Computed values

gaseous IrCp(vtms)(CO)⁻, doublet, anion of: carbonyl(cyclopentadienyl)(vinyltrimethylsilane)iridium by ωB97X-D3(BJ) (remark: the ion is at best metastable) → shortest Ir-C distance (center to ligand) 1.816 Å, longest Ir-C distance (center to ligand) 3.037 Å, C-Ir-Cp angle 131 degrees, C-Ir-vtms angle 109 degrees, Cp-Ir-vtms angle 120 degrees